Q: What does dielectric-dependent r2SCAN hybrid on r2SCAN geometries give for interstitial lanthanum atom at a pure-edge Lomer dislocation in cubic Si in No. 227 (Burgers vector 1/2⟨110⟩, line along ⟨110⟩, glide plane (001), core structure: 5/7 ring, one defect per 15.4 Å of line) (remark: the same calculation in r2SCAN missed its lab check; the clean core has a lower form, which was corrected for; the crystal between the cell's cores is strongly sheared)?
A: The binding energy to the dislocation (positive if they attract, charge +1) is 4.11 eV.

Q: What does r2SCAN meta-GGA give for substitutional Si on the Ga site at a perfect basal ⟨a⟩ screw dislocation in hexagonal GaN in No. 186 (Burgers vector 1/3⟨11-20⟩, line along ⟨11-20⟩, core structure: shuffle set, in the middle of a six-membered ring, one defect per 12.7 Å of line) (remark: this method missed its lab check in Si)?
A: The binding energy to the dislocation (positive if they attract, charge +1) is 0.11 eV.

Task: estimate the HSE06 on r2SCAN geometries result for C on As's site at the As core of the 30° Shockley partial in GaAs in F-43m (Burgers vector 1/6⟨112⟩, line along ⟨110⟩, glide plane (111), core structure: glide set, with its core atoms paired along the line, one defect per 16.0 Å of line) (remark: the same calculation in r2SCAN missed its lab check in Si; includes the potential of a charged line, which depends on the cell).
Answer: binding energy to the dislocation (positive if they attract, Fermi level 0.12 eV above the valence band) 0.55 eV and binding energy to the dislocation (positive if they attract, Fermi level 0.93 eV above the valence band) 0.55 eV

Task: estimate the r2SCAN meta-GGA result for B on Ge's site at the perfect screw dislocation in Ge in Fd-3m (Burgers vector 1/2⟨110⟩, line along ⟨110⟩, core structure: glide set, reconstructed with a double period, one defect per 16.1 Å of line) (remark: this method missed its lab check in Si; the clean dislocation would itself be charged).
Answer: binding energy to the dislocation (positive if they attract, charge -1) 0.07 eV

Task: estimate the HSE06 on r2SCAN geometries result for Cu on Si's site at the C core of the basal 90° Shockley partial in SiC in P63mc (4H polytype, Burgers vector 1/3⟨1-100⟩, line along ⟨11-20⟩, glide plane (0001), core structure: glide set, with the double-period reconstruction, one defect per 12.3 Å of line) (remark: the same calculation in r2SCAN missed its lab check in Si).
Answer: binding energy to the dislocation (positive if they attract, Fermi level 0.49 eV above the valence band) 1.70 eV and binding energy to the dislocation (positive if they attract, Fermi level 2.91 eV above the valence band) 1.07 eV

Q: What does RPBE on PBEsol geometries give for Mo_i at the pure screw dislocation, b = (1/2)⟨111⟩, in cubic Mo in No. 229 (Burgers vector 1/2⟨111⟩, line along ⟨111⟩, one defect per 8.1 Å of line) (remark: the same calculation in r2SCAN missed its lab check in other metals; may not be converged with the cell's size)?
A: The binding energy to the dislocation (positive if they attract) is 2.59 eV.